DFT results

Calculations on a Ga dangling bond (backed by two As and one O) near the interface of Al2O3 on Ga-terminated GaAs(001) (0.5 Å into the GaAs from interface 2, the lower cation-terminated (001) face of GaAs against Al2O3, total charge 0, reaction: Ga• + H2O → Ga-OH + H) with r²SCAN+rVV10 (remark: one path at one site in one model; the released atom ends up bonded, not free; the products have a lower arrangement; not checked against measurements) yield a reverse barrier of 0.50 eV.

With detailed balance with unit sticking on optB88-vdW//rev-vdW-DF2, we obtain for C6H6 adsorbed on the Si-terminated (112) surface of tetragonal MoSi2 (remark: the same calculation in rev-vdW-DF2 missed its lab check on binding energies) a log10 of the desorption rate constant in s⁻¹ (200 °C) of 8.3, a log10 of the desorption rate constant in s⁻¹ (300 °C) of 9.9 and a log10 of the desorption rate constant in s⁻¹ (400 °C) of 10.9.

With rev-vdW-DF2, we obtain for the loss of one H atom from adsorbed CH3NH to the Ni(111) surface, leaving CH2NH* and H* (remark: not checked against measurements) a reaction energy (each species adsorbed separately) of 0.05 eV.

Calculations on the dissociative (e,2e) reaction of gas-phase CoH2F leading to neutral CoH2 and the F⁺ ion with r²SCAN-D4//ωB97X-D3(BJ) (remark: not checked against measurements; a ground state's spin is unsure; a species has a lower, rearranged form) yield a thermochemical threshold energy at 0 K of 21.29 eV.

With rev-vdW-DF2, we obtain for the reaction Ru(EtCp)(dmpd)* → Ru(dmpd)* + (EtCp)* on Ru(0001) (dmpd: 2,4-dimethylpentadienyl) (remark: a lower path, on which other bonds change too, may exist; DFT didn't follow the whole path; the saddle is mainly another motion than the bond's breaking) a Ru-C distance in the transition state (breaking bond) of 2.17 Å, a magnitude of the transition state's imaginary frequency (rigid slab) of 49 cm-1, a net Bader charge on the adsorbate in the transition state of -0.13 e and a zero-point correction to the forward barrier of -0.10 eV.

With LAK on r²SCAN geometries, we obtain for 1.56 at.% Bi-substituted Ge (Fd-3m, impurity density 6.8×10²⁰ cm⁻³) (neutral dopants in a periodic supercell, undoped r2SCAN lattice parameters, without SOC, CBM taken at L) (remark: the same calculation in HSE06 missed its lab check; the sampled k-points may miss some valleys) a rise of the absorption edge (undoped host with as many electrons in jellium) of 0.363 eV, an optical effective mass (undoped host with as many electrons in jellium) of 0.180 m_e and a unscreened plasma energy (undoped host with as many electrons in jellium) of 2.29 eV.

With r²SCAN+rVV10, we obtain for a C atom (bonded to 3 H and C; one of 3 alike) of intact adsorbed AlEt3 on amorphous SiO2 surface with Si-CH3 species at an areal density of 4.1 nm⁻² (adsorbed at an areal density of 0.69/nm²) (remark: one small patch, and a learned potential made the glass; at best metastable, as a reacted form is lower) a shortest bond length C-H of 1.09 Å, a longest bond length C-H of 1.10 Å, a bond length C-C of 1.53 Å and a height above the adsorbate-free surface's top heavy atom of 0.5 Å.

Calculations on perovskite SrSnO3 ((001) film at 0% biaxial strain, space group Pnma, pseudocubic axes a ≤ b, single domain at 0 K and fixed strain) with GGA-PBEsol (remark: not checked against measurements) yield a permittivity between fields of ±1 MV/cm (normal to the film) of 16.6, a polarization induced by 1 MV/cm (normal to the film) of 1.38 μC/cm² and an energy density stored at 1 MV/cm (normal to the film) of 0.69 J/cm³.

Calculations on the gas-phase reaction SeH(NHtBu) → SeH + NHtBu with ωB97M-V//PBE0-D3(BJ) (remark: not checked against measurements) yield a bond dissociation enthalpy at 298 K of 218.6 kJ/mol, a Gibbs energy of reaction at 298 K and 1 bar of 171 kJ/mol, a Gibbs energy of reaction at 500 K and 1 bar of 138 kJ/mol and a Gibbs energy of reaction at 700 K and 1 bar of 105 kJ/mol.

Calculations on polar orthorhombic (Pca21) ZrO2 with Lu on 12.5% of the cation sites and Nb on 12.5% of the cation sites (stress-free, one quasi-random Zr24Lu4Nb4O64 cell, uniform polarization reversal with the polar and spacer layers swapping roles) with r²SCAN+rVV10 (remark: this method missed its lab check; another path to the same state is lower; real films switch at far lower fields) yield an intrinsic coercive field from the path's steepest slope (forward) of 12.4 MV/cm and an intrinsic coercive field from the path's steepest slope (backward) of 13.6 MV/cm.

Calculations on the gas-phase reaction VMe4 + NH3 → VMe3(NH2) + CH4 with transition-state theory on CCSD(T)//PBE0-D3(BJ) (remark: not checked against measurements; the barrier from the reactants' complex may be much higher) yield a log10 of the rate per molecule in s⁻¹ under 100 Pa of the co-reactant (200 °C) of -4.6, a log10 of the rate per molecule in s⁻¹ under 100 Pa of the co-reactant (300 °C) of -3.4 and a log10 of the rate per molecule in s⁻¹ under 100 Pa of the co-reactant (400 °C) of -2.6.

With PBE0-D3(BJ)/SMD//B3LYP-D4, we obtain for Ge–Ge bond rupture on H₂O attack in aqueous medium (germanium represented by the cluster GeF3–GeH3) (associative route in pure H₂O, 3 explicit waters in addition to the reactants) (remark: this method missed its lab check; ωB97M-V's barriers for Ge and SiGe are far above those from measured etch rates) a Gibbs energy barrier at 25 °C (largest rise from the reactants or any minimum reached first) of 186.6 kJ/mol and a log10 of the Eyring rate per bond in s⁻¹ (25 °C, in pure water) of -19.9.